DFT results

DFT-PBEsol predicts that cubic Nb3Fe (space group No. 225) has a DOS near E_F (about ±0.2 eV) of 0.664 states/eV per atom and a ⟨v_F⟩ of 4.245 10⁵ m/s. AM05 predicts that cubic MgRuRhSi (space group No. 216) has a DOS near E_F (about ±0.2 eV) of 0.307 states/eV per atom and a ⟨v_F⟩ of 7.483 10⁵ m/s. TM gives trigonal Y2Pt3RhAl2 (space group No. 156) a DOS near E_F (about ±0.2 eV) of 0.496 states/eV per atom. r2SCAN+rVV10 gives cubic Ru3Pt (space group No. 221) a DOS near E_F (about ±0.2 eV) of 0.955 states/eV per atom and a ⟨v_F⟩ of 6.377 10⁵ m/s. DFT-HSE06 gives ZrAgGa2 (space group P4/mmm) a DOS near E_F (about ±0.2 eV) of 0.279 states/eV per atom, a Hill-averaged shear modulus G_H of 57.13 GPa, an E_Hill of 146.1 GPa, a second-order elastic constant C11 of 166.5 GPa, a second-order elastic constant C12 of 85.23 GPa and a second-order elastic constant C13 of 77.44 GPa. DFT-r2SCAN gives V2NbSi2 (space group P4/mbm) (on the lattice of Ti2NbSi2) a DOS near E_F (about ±0.2 eV) of 0.745 states/eV per atom. r2SCAN+SOC predicts that Ta3Ir5 (space group Amm2) (at 12 GPa) has a DOS near E_F (about ±0.2 eV) of 0.488 states/eV per atom. DFT-r2SCAN gives rhombohedral NiB4 (space group No. 166) a DOS near E_F (about ±0.2 eV) of 0.159 states/eV per atom, a polarization-averaged intraband plasma energy of 5.819 eV, an in-plane Drude plasma frequency of 5.239 eV, an intraband plasma frequency ω_p (E ∥ c) of 6.833 eV, an orientation-averaged ρλ product of 11.37 10⁻¹⁶ Ω m² and a ρ_0λ within the basal plane of 13.75 10⁻¹⁶ Ω m².